| compound | space group | system | method | remark | enthalpy of formation [eV per atom] |
|---|---|---|---|---|---|
| LaLuGa2O6 | R32 | - | r2SCAN | - | -2.90 |
| tetragonal CrRuTa₆ | I4/mmm, tetragonal | - | r2SCAN+rVV10 | - | -0.14 |
| CaCoNiSi2 | I-4m2 | - | rMS-RPBEl | doubtful: it includes the strain energy of another functional's geometry | -0.52 |
| orthorhombic Nb₂Sn₃ | Cmce, orthorhombic | - | PET-OMat-S (machine-learned potential) | - | -0.13 |
| hexagonal PdTe₂Zr₆ | P-62m, hexagonal | - | r2SCAN+SOC | doubtful: it includes the strain energy of another functional's geometry | -0.69 |
| hexagonal As₂Hf₄PSb | P-6m2, hexagonal | - | r2SCAN | - | -1.07 |
| hexagonal BaO₃Pd | P6₃mc, hexagonal | - | r2SCAN | - | -1.70 |
| monoclinic Se₆SnTaZr | Cm, monoclinic | sheet, 1 layer | rVV10 | - | -0.66 |
| monoclinic FePd₃Pt | Cm, monoclinic | - | r2SCAN | - | -0.16 |
| orthorhombic Hf₂PdSi₂ | Immm, orthorhombic | - | HSE06 | doubtful: it includes the strain energy of another functional's geometry | -0.95 |
| trigonal C₂Hf₂NZr | P-3m1, trigonal | - | r2SCAN+SOC | doubtful: it includes the strain energy of another functional's geometry | -1.43 |
| fully lithiated graphite (C₆Li) | - | - | PBEsol | - | -0.05 |
| monoclinic CdHg₃STe₄Zn | Cm, monoclinic | - | PBEsol | - | -0.24 |
| hexagonal GaLaNi | P6₃/mmc, hexagonal | - | PBEsol | - | -0.51 |
| monoclinic SSe₃SnTa | Pm, monoclinic | - | rVV10 | - | -0.59 |
| orthorhombic BeCdSe₂ | Pmc2₁, orthorhombic | - | r2SCAN+D3(BJ) | - | -0.78 |
| V2CoNi3 | C2 | - | PBEsol | - | -0.22 |
| monoclinic Au₄Fe₂Pd₃ | C2/m, monoclinic | - | HSE06 | - | -0.23 |
| Sr2HfZrO6 | P4/m | - | BLYP | - | -3.59 |
| orthorhombic Ag₃CuSi₄Zr₂ | C222, orthorhombic | - | optPBE-vdW | - | -0.16 |
| monoclinic Cd₂PSb₃Sn₂ | C2, monoclinic | - | PET-OMAD-S (machine-learned potential) | - | -0.01 |
| SiTe | Cmc21 | - | LDA | doubtful: it relaxed to a cell whose proportions differ from the given one's by over 8% | 0.02 |
| monoclinic AgCuK₄Sb₂ | C2/m, monoclinic | - | PBEsol | - | -0.33 |
| monoclinic Ge₂S₃Se | Cm, monoclinic | - | LDA | - | -0.32 |
| Hf3O | P6322 | - | MACE-MPA-0 (machine-learned potential) | - | -1.45 |
| tetragonal In₄PdZn | P4/mmm, tetragonal | - | PBEsol | - | -0.20 |
| triclinic Ge₃SSeSnTe₂ | P1, triclinic | - | SevenNet-l3i5 (machine-learned potential) | - | -0.20 |
| monoclinic N₂SSeSr₅ | Cm, monoclinic | - | PET-MAD-S 1.6 (machine-learned potential) | - | -1.43 |
| hexagonal CrFe₃Nb₂ | P6₃/mmc, hexagonal | - | BEEF-vdW | doubtful: it includes the strain energy of another functional's geometry | -0.06 |
| hexagonal LaPRh | P6₃/mmc, hexagonal | - | r2SCAN | - | -1.39 |
| monoclinic Al₈As₁₂Ga₃In | Cm, monoclinic | - | LDA | doubtful: it includes the strain energy of another functional's geometry | -0.40 |
| Sn2Bi3InSe8 | C2/m | - | SevenNet-0 (machine-learned potential) | - | -0.43 |